Computed values

1. clean W(110) compared with amorphous SiO2 with an OH density of 4.1 nm⁻², initial uptake of HfI4 after the inhibitor acetylacetone (enol) (100 Pa; a full layer wherever it stays), precursor supplied at 10 Pa: transition-state theory on rev-vdW-DF2//r2SCAN+rVV10 (no better than guessing on published processes) (remark: this method missed its lab check on sticking probabilities; first steps on ideal surfaces, not a film's selectivity; one patch of a glass that a learned potential made; the limits are for a further step that takes 1 s or no time; the reference surface relaxed to a lower form; the slab has a lower form; this approach missed its lab check on selectivity) lower limit of the common logarithm of the W(110)-to-SiO2 uptake-rate ratio at 350 °C -17.5, upper end of the range of log10(rate on W(110) / rate on SiO2) for uptake at 350 °C -15.1